Simulation summary

Crystal & Case & Method & Remark & Shortest nonbonded H···Ti distance between adsorbate H and surface Ti [angstrom] & Largest change in Hf–N bond distance upon adsorption [angstrom] \\
\hline
Hf(NMe2)4 adsorbed on TiN(111), with a full layer of F in the places of the next N & coverage 1.08 per nm², intact & r²SCAN+rVV10 & an idealized termination & 3.30 & 0.013 \\